Computed values

Crystal & Case & Functional & Remark & Result \\
\hline
reaction Sc(MeCp)* → Sc* + (MeCp)* on Al/Sc-terminated Al3Sc(111) & - & harmonic transition-state theory on r²SCAN+rVV10//rev-vdW-DF2 & the same calculation in rev-vdW-DF2 missed its lab check on barriers; a much lower path may exist; DFT didn't follow the whole path & log₁₀ of the forward rate constant kf (s⁻¹) at 200 °C -13.1; log₁₀ of the forward rate constant kf (s⁻¹) at 300 °C -8.6; log₁₀ of the forward rate constant kf (s⁻¹) at 400 °C -5.4; lg(k_rev/s⁻¹) at 300 °C, site-normalised, unit coverages 5.2 \\
C2* → 2 C* on the Co/Si-terminated CoSi(100) surface & - & harmonic transition-state theory on optB88-vdW//rev-vdW-DF2 & the same calculation in rev-vdW-DF2 missed its lab check on barriers; the surface itself rearranges & log₁₀ of the forward rate constant kf (s⁻¹) at 200 °C -9.0; log₁₀ of the forward rate constant kf (s⁻¹) at 300 °C -5.2; log₁₀ of the forward rate constant kf (s⁻¹) at 400 °C -2.5; lg(k_rev/s⁻¹) at 300 °C, site-normalised, unit coverages 4.0 \\
dissociation of cyclo[CH(O)CH2CH2CHCHCH]* into chd* and O* on the Ru(0001) surface & chd: 1,3-cyclohexadiene & harmonic transition-state theory on rev-vdW-DF2 & this method missed its lab check on barriers & log₁₀ of the forward rate constant kf (s⁻¹) at 200 °C 7.4; log₁₀ of the forward rate constant kf (s⁻¹) at 300 °C 8.5; log₁₀ of the forward rate constant kf (s⁻¹) at 400 °C 9.3; lg(k_rev/s⁻¹) at 300 °C, site-normalised, unit coverages 0.1 \\
AlH3(N(CH3)3)* → AlH3* + N(CH3)3* on the Ir(111) surface & - & harmonic transition-state theory on RPBE//rev-vdW-DF2 & it probably has a faster way to split; only an estimate, as no saddle converged & log₁₀ of the forward rate constant kf (s⁻¹) at 200 °C -1.4; log₁₀ of the forward rate constant kf (s⁻¹) at 300 °C 1.3; log₁₀ of the forward rate constant kf (s⁻¹) at 400 °C 3.3; log10 γ at 300 °C, γ = reaction probability per gas-surface collision 0.0 \\
splitting of Si(CH3)(OH)* into co-products CH3* and SiOH* on the (110) face of tungsten & - & harmonic transition-state theory on r²SCAN+rVV10//rev-vdW-DF2 & the same calculation in rev-vdW-DF2 missed its lab check on barriers & log₁₀ of the forward rate constant kf (s⁻¹) at 200 °C 7.6; log₁₀ of the forward rate constant kf (s⁻¹) at 300 °C 8.6; log₁₀ of the forward rate constant kf (s⁻¹) at 400 °C 9.3; lg(k_rev/s⁻¹) at 300 °C, site-normalised, unit coverages 1.4 \\
decomposition step of surface-bound cyclic C(CHCH2)CHCHCHCHCH to cyclic C(CHCH)CHCHCHCHCH plus adsorbed H on Mo(110) & - & harmonic transition-state theory on RPBE//rev-vdW-DF2 & - & log₁₀ of the forward rate constant kf (s⁻¹) at 200 °C 7.4; log₁₀ of the forward rate constant kf (s⁻¹) at 300 °C 8.5; log₁₀ of the forward rate constant kf (s⁻¹) at 400 °C 9.2; lg(k_rev/s⁻¹) at 300 °C, site-normalised, unit coverages 5.3; log10 γ at 300 °C, γ = reaction probability per gas-surface collision 0.0 \\
the reaction MoO2(NH2)* → MoO(NH2)* + O* on Mo/N-terminated β-Mo2N(001) & - & harmonic transition-state theory on rev-vdW-DF2 & this method missed its lab check on barriers & log₁₀ of the forward rate constant kf (s⁻¹) at 200 °C 2.6; log₁₀ of the forward rate constant kf (s⁻¹) at 300 °C 4.4; log₁₀ of the forward rate constant kf (s⁻¹) at 400 °C 5.7; lg(k_rev/s⁻¹) at 300 °C, site-normalised, unit coverages 6.7 \\
surface reaction CCCCC(a) → CCC(a) + C2(a) over Ni-terminated Ni2Si(100) (δ phase, axes b < a < c) & - & harmonic transition-state theory on RPBE//rev-vdW-DF2 & the surface itself rearranges & log₁₀ of the forward rate constant kf (s⁻¹) at 200 °C -5.5; log₁₀ of the forward rate constant kf (s⁻¹) at 300 °C -2.5; log₁₀ of the forward rate constant kf (s⁻¹) at 400 °C -0.3; lg(k_rev/s⁻¹) at 300 °C, site-normalised, unit coverages 0.2 \\
CHOH* → HCO* + H* on Al/Rh-terminated RhAl(110) & - & harmonic transition-state theory on RPBE//rev-vdW-DF2 & - & log₁₀ of the forward rate constant kf (s⁻¹) at 200 °C 10.4; log₁₀ of the forward rate constant kf (s⁻¹) at 300 °C 10.8; log₁₀ of the forward rate constant kf (s⁻¹) at 400 °C 11.1; lg(k_rev/s⁻¹) at 300 °C, site-normalised, unit coverages 4.6 \\
splitting of CH3NH* into co-products CH3* and NH* on the (0001) face of cobalt & - & harmonic transition-state theory on rev-vdW-DF2 & this method missed its lab check on barriers & log₁₀ of the forward rate constant kf (s⁻¹) at 200 °C 1.6; log₁₀ of the forward rate constant kf (s⁻¹) at 300 °C 3.6; log₁₀ of the forward rate constant kf (s⁻¹) at 400 °C 5.1; lg(k_rev/s⁻¹) at 300 °C, site-normalised, unit coverages -2.6 \\
Ti(NH2)Cl* → Ti(NH)Cl* + H* on N/Ti-terminated TiN(100) & - & harmonic transition-state theory on RPBE//rev-vdW-DF2 & the barrier may be too low, as DFT didn't follow the whole path & log₁₀ of the forward rate constant kf (s⁻¹) at 200 °C 5.4; log₁₀ of the forward rate constant kf (s⁻¹) at 300 °C 6.7; log₁₀ of the forward rate constant kf (s⁻¹) at 400 °C 7.6; lg(k_rev/s⁻¹) at 300 °C, site-normalised, unit coverages 10.5 \\
CH3N(C)CH2CN(CH2)CH3(ads) → CH3N(C)CH2CN(CH)CH3(ads) + H(ads) on the Ni(111) surface & - & harmonic transition-state theory on rev-vdW-DF2 & this method missed its lab check on barriers & log₁₀ of the forward rate constant kf (s⁻¹) at 200 °C 8.9; log₁₀ of the forward rate constant kf (s⁻¹) at 300 °C 9.8; log₁₀ of the forward rate constant kf (s⁻¹) at 400 °C 10.4; lg(k_rev/s⁻¹) at 300 °C, site-normalised, unit coverages 7.5 \\
reaction of Al(CH3CH(CH2)CH3)3I* with TiI3* to form Al(CH3CH(CH2)CH3)2I* and Ti(CH3CH(CH2)CH3)I3* on aluminum-terminated Al3Ti(110) & - & harmonic transition-state theory on rev-vdW-DF2 & this method missed its lab check on barriers; only an estimate, as no saddle converged & log10 k_fwd (s⁻¹ per site, unit coverages) at 200 °C -0.7; log10 k_fwd (s⁻¹ per site, unit coverages) at 300 °C 1.4; log10 k_fwd (s⁻¹ per site, unit coverages) at 400 °C 2.8; lg(k_rev/s⁻¹) at 300 °C, site-normalised, unit coverages 0.4 \\
dissociation step *O2 → 2 *O on the (110) facet of IrAl terminated by both Al and Ir & - & harmonic transition-state theory on r²SCAN+rVV10//rev-vdW-DF2 & the same calculation in rev-vdW-DF2 missed its lab check on barriers; it probably has a faster way to split; the saddle is mainly another motion than the bond's breaking & log₁₀ of the forward rate constant kf (s⁻¹) at 200 °C 11.7; log₁₀ of the forward rate constant kf (s⁻¹) at 300 °C 11.8; log₁₀ of the forward rate constant kf (s⁻¹) at 400 °C 12.0; lg(k_rev/s⁻¹) at 300 °C, site-normalised, unit coverages -27.1; log10 γ at 300 °C, γ = reaction probability per gas-surface collision 0.0 \\
SiIOH(a) → OH(a) + SiI(a) at the Si-terminated Mo3Si(110) surface & - & harmonic transition-state theory on RPBE//rev-vdW-DF2 & - & log₁₀ of the forward rate constant kf (s⁻¹) at 200 °C 7.7; log₁₀ of the forward rate constant kf (s⁻¹) at 300 °C 8.5; log₁₀ of the forward rate constant kf (s⁻¹) at 400 °C 9.0; lg(k_rev/s⁻¹) at 300 °C, site-normalised, unit coverages 9.1 \\
splitting of adsorbed cyclo[CH(SiH2)CHCHCHCH] into adsorbed Cp and adsorbed SiH2 on the Si-terminated (111) facet of NiSi2 & - & harmonic transition-state theory on optB88-vdW//rev-vdW-DF2 & the same calculation in rev-vdW-DF2 missed its lab check on barriers & log₁₀ of the forward rate constant kf (s⁻¹) at 200 °C 1.6; log₁₀ of the forward rate constant kf (s⁻¹) at 300 °C 3.9; log₁₀ of the forward rate constant kf (s⁻¹) at 400 °C 5.5; lg(k_rev/s⁻¹) at 300 °C, site-normalised, unit coverages 5.5 \\